Computed values

r2SCAN+D3 gives amorphous As27Sb5Se35.4S32.6 (remark: a learned potential made the glass) a formation energy of -0.036 eV per atom.
r2SCAN+D3 gives GeSbTe glass (atomic ratio Ge:Sb:Te = 22:15:63) (remark: a learned potential made the glass) a formation energy of 0.025 eV per atom.
DFT-r2SCAN gives Si20.3Mg12.3Al5.8O61.6 glass (remark: a learned potential made the glass) a formation energy of -2.941 eV per atom.
DFT-r2SCAN gives Si20.7Ta9.8Al4.6O49.4N15.6 glass (remark: a learned potential made the glass) a formation energy of -2.405 eV per atom.
DFT-r2SCAN predicts that amorphous Al51Si49 oxynitride with 28% N (remark: a learned potential made the glass) has a formation energy of -2.410 eV per atom.
DFT-r2SCAN predicts that Si20Al13.9Ti1.8O64.3 glass (remark: a learned potential made the glass) has a formation energy of -2.980 eV per atom.
DFT-r2SCAN gives Al15.5Si14.8Ta6.7O49.8N13.2 glass (remark: a learned potential made the glass) a formation energy of -2.532 eV per atom.
DFT-r2SCAN gives Sr20.8Si12.5Al8.3O58.3 glass (remark: a learned potential made the glass) a formation energy of -3.181 eV per atom.
r2SCAN+D3 gives AsS glass (atomic ratio As:S = 32:68) (remark: a learned potential made the glass) a formation energy of -0.031 eV per atom.
DFT-r2SCAN gives Si18.1Y15.9Mg3O63 glass (remark: a learned potential made the glass) a formation energy of -3.310 eV per atom.
DFT-r2SCAN gives Si15.1Sr13.5La11.1O60.3 glass (remark: a learned potential made the glass) a formation energy of -3.313 eV per atom.
r2SCAN+D3 predicts that AsSe glass (atomic ratio As:Se = 52:48) (remark: a learned potential made the glass) has a formation energy of 0.001 eV per atom.
DFT-r2SCAN predicts that Al20.7Si18.4O46.9N14 glass (remark: a learned potential made the glass) has a formation energy of -2.525 eV per atom.
DFT-r2SCAN predicts that Si32.4Sr4.8O48.9N13.8 glass (remark: a learned potential made the glass) has a formation energy of -2.499 eV per atom.
DFT-r2SCAN predicts that Al26Si14O45.5N14.4 glass (remark: a learned potential made the glass) has a formation energy of -2.532 eV per atom.
r2SCAN+D3 predicts that GaSiAsTeSe glass (atomic ratio Ga:Si:As:Te:Se = 8:5:47:8:32) (remark: a learned potential made the glass) has a formation energy of -0.094 eV per atom.
DFT-r2SCAN predicts that Si35.3Y2.3O39.3N23.1 glass (remark: a learned potential made the glass) has a formation energy of -2.163 eV per atom.
DFT-r2SCAN predicts that Al16.4Sr12Si11.6O59.9 glass (remark: a learned potential made the glass) has a formation energy of -3.170 eV per atom.
r2SCAN+D3 gives AsSe glass (atomic ratio As:Se = 49:51) (remark: a learned potential made the glass) a formation energy of -0.006 eV per atom.
DFT-r2SCAN predicts that amorphous Mg38Si34Al14La14 oxide (remark: a learned potential made the glass) has a formation energy of -3.093 eV per atom.
r2SCAN+D3 predicts that GeSiAsSe glass (atomic ratio Ge:Si:As:Se = 6:8:39:47) (remark: a learned potential made the glass) has a formation energy of -0.104 eV per atom.
r2SCAN+D3 gives GeSe glass (atomic ratio Ge:Se = 38:62) (remark: a learned potential made the glass) a formation energy of -0.183 eV per atom.
DFT-r2SCAN gives Y15.8Si13.6Al4.8Ti2.6O63.2 glass (remark: a learned potential made the glass) a formation energy of -3.359 eV per atom.
r2SCAN+D3 predicts that Ge3AsSe6 glass (remark: a learned potential made the glass) has a formation energy of -0.149 eV per atom.